DFT results

Sr2AgZn(010) surface in Amm2, 6.8-Å-thick slab by PBEsol => near-Fermi-level density of states (DOS, window half-width ≈ 0.2 eV) 0.766 states/eV per atom
Hf2IrCo2(100) surface in P4/mbm, 9.9-Å-thick slab by HSE06 (remark: doubtful) => near-Fermi-level density of states (DOS, window half-width ≈ 0.2 eV) 0.405 states/eV per atom
K3Sb2 in C2/c by PBEsol => near-Fermi-level density of states (DOS, window half-width ≈ 0.2 eV) 0.755 states/eV per atom, shear modulus (VRH average) 7.28 GPa, Young's modulus (Voigt–Reuss–Hill average) 18.94 GPa, Poisson's ratio (Hill) 0.300, longitudinal sound speed in the polycrystalline material 2.840 km/s, transverse sound velocity vt of the polycrystalline aggregate 1.518 km/s
Nb5Mo4Fe in P4/mmm by HSE06 => near-Fermi-level density of states (DOS, window half-width ≈ 0.2 eV) 0.559 states/eV per atom, spin polarisation in the vicinity of the Fermi level 2.27 %, highest spin magnetic moment among all atomic sites 2.648 μ_B
LaPt2Ga(11-20) surface in P6_3/mmc, 10.9-Å-thick slab by PBEsol => near-Fermi-level density of states (DOS, window half-width ≈ 0.2 eV) 0.486 states/eV per atom
NbCoAs in Pnma, (010) surface, 7.4 Å film by vdW-DF2 => near-Fermi-level density of states (DOS, window half-width ≈ 0.2 eV) 1.047 states/eV per atom
CuPSe(001) surface in Pnma, 10.7-Å-thick slab by HSE06 => near-Fermi-level density of states (DOS, window half-width ≈ 0.2 eV) 0.359 states/eV per atom
Mn2Fe3Pd3Ni2 in P4mm by r2SCAN (remark: not the ground state) => near-Fermi-level density of states (DOS, window half-width ≈ 0.2 eV) 0.658 states/eV per atom, spin polarisation in the vicinity of the Fermi level -61.05 %, highest spin magnetic moment among all atomic sites 4.146 μ_B
Ti3Mo2Pt in P4/mmm, (110) surface, 8.9 Å film by HSE06 => near-Fermi-level density of states (DOS, window half-width ≈ 0.2 eV) 0.779 states/eV per atom
Rh5CoAl4, (110) thin film, thickness of about 8 Å, with substitution of the outermost Al by Ga by HSE06 => near-Fermi-level density of states (DOS, window half-width ≈ 0.2 eV) 0.304 states/eV per atom, spin polarisation in the vicinity of the Fermi level 0.05 %, highest spin magnetic moment among all atomic sites 2.469 μ_B
VGeSb, (100) thin film, film thickness ~7 Å, plane indexed on the ordered lattice by HSE06 => near-Fermi-level density of states (DOS, window half-width ≈ 0.2 eV) 0.212 states/eV per atom, spin polarisation in the vicinity of the Fermi level -61.25 %, highest spin magnetic moment among all atomic sites 2.080 μ_B
CaRuB in P4/nmm by mBEEF => near-Fermi-level density of states (DOS, window half-width ≈ 0.2 eV) 0.512 states/eV per atom
CoNi2(001) surface in Immm, 7.3-Å-thick slab by HSE06 (remark: doubtful: the cells may be in different spin or electronic states, so their differences needn't come from the stated change) => near-Fermi-level density of states (DOS, window half-width ≈ 0.2 eV) 0.329 states/eV per atom, spin polarisation in the vicinity of the Fermi level -26.79 %, highest spin magnetic moment among all atomic sites 2.127 μ_B
Rh2ZnGe(110) surface in Fm-3m, 4.2-Å-thick slab by HSE06 => near-Fermi-level density of states (DOS, window half-width ≈ 0.2 eV) 0.399 states/eV per atom
MoCr, (010) thin film, approx. thickness: 11 Å, orientation: {110} (parent cubic basis), substitution: Ta for outermost Cr by rSCAN => near-Fermi-level density of states (DOS, window half-width ≈ 0.2 eV) 0.774 states/eV per atom
bcc sodium by WC => near-Fermi-level density of states (DOS, window half-width ≈ 0.2 eV) 0.468 states/eV per atom, average band velocity magnitude at EF 10.59 10⁵ m/s
Sc2Zn2Sn in P4/mbm by r2SCAN+SOC (remark: doubtful) => near-Fermi-level density of states (DOS, window half-width ≈ 0.2 eV) 0.424 states/eV per atom
AgCu(100) surface in P4/nmm, 7.1-Å-thick slab by vdW-DF-C09 => near-Fermi-level density of states (DOS, window half-width ≈ 0.2 eV) 0.330 states/eV per atom
dimanganese arsenide, (110) thin film, thickness of about 8 Å, with substitution of the outermost Mn by Cu by PBEsol (remark: doubtful) => near-Fermi-level density of states (DOS, window half-width ≈ 0.2 eV) 0.403 states/eV per atom, spin polarisation in the vicinity of the Fermi level -10.05 %, highest spin magnetic moment among all atomic sites 3.043 μ_B
MnIr4 in I4/m, (001) surface, 7.6 Å film by PBEsol (remark: not the ground state) => near-Fermi-level density of states (DOS, window half-width ≈ 0.2 eV) 1.278 states/eV per atom, spin polarisation in the vicinity of the Fermi level 13.63 %, highest spin magnetic moment among all atomic sites 3.575 μ_B
α-Sr2VO4(100) surface, 9.4-Å-thick slab by vdW-DF => near-Fermi-level density of states (DOS, window half-width ≈ 0.2 eV) 0.221 states/eV per atom, spin polarisation in the vicinity of the Fermi level 86.91 %, highest spin magnetic moment among all atomic sites 1.149 μ_B
CrZn4(110) surface in I4/m, 4.2-Å-thick slab by r2SCAN => near-Fermi-level density of states (DOS, window half-width ≈ 0.2 eV) 0.397 states/eV per atom, spin polarisation in the vicinity of the Fermi level 1.71 %, highest spin magnetic moment among all atomic sites 3.604 μ_B
RuNi2Ga3(110) surface in P4/mmm, 8.5-Å-thick slab by r2SCAN+rVV10 => near-Fermi-level density of states (DOS, window half-width ≈ 0.2 eV) 0.413 states/eV per atom
CaScCu2Ge2(11-20) surface in P-3m1, 8.4-Å-thick slab by HSE03 => near-Fermi-level density of states (DOS, window half-width ≈ 0.2 eV) 0.373 states/eV per atom
cobalt digermanide, (100) thin film, thickness of about 7 Å, with substitution of the outermost Co by Ir by HSE06 => near-Fermi-level density of states (DOS, window half-width ≈ 0.2 eV) 0.354 states/eV per atom
ScAgGa in Immm by HISS => near-Fermi-level density of states (DOS, window half-width ≈ 0.2 eV) 0.380 states/eV per atom
Ca2AgIn in Fm-3m by PBEsol => near-Fermi-level density of states (DOS, window half-width ≈ 0.2 eV) 0.644 states/eV per atom, average band velocity magnitude at EF 6.606 10⁵ m/s, shear modulus (VRH average) 19.11 GPa, Young's modulus (Voigt–Reuss–Hill average) 49.62 GPa, elastic stiffness constant C11 51.63 GPa, elastic stiffness constant C12 35.64 GPa
1T-PtSe2 in P-3m1, sheet, 4 layers by rev-vdW-DF2 => near-Fermi-level density of states (DOS, window half-width ≈ 0.2 eV) 0.233 states/eV per atom
CdSn3Te4 in P4/mmm by r2SCAN (remark: doubtful: the k-mesh, or the interpolation on it, may be too coarse) => near-Fermi-level density of states (DOS, window half-width ≈ 0.2 eV) 0.129 states/eV per atom
Au2In, (101) film, about 9 Å thick, with Cu for the outermost In by PBEsol (remark: doubtful) => near-Fermi-level density of states (DOS, window half-width ≈ 0.2 eV) 0.214 states/eV per atom
Pt2CuZn(11-20) surface in R-3m, 6.9-Å-thick slab by optB88-vdW => near-Fermi-level density of states (DOS, window half-width ≈ 0.2 eV) 0.659 states/eV per atom
BaNi2SnSb(100) surface in P4/nmm, 9.0-Å-thick slab by PBEsol (remark: doubtful) => near-Fermi-level density of states (DOS, window half-width ≈ 0.2 eV) 0.847 states/eV per atom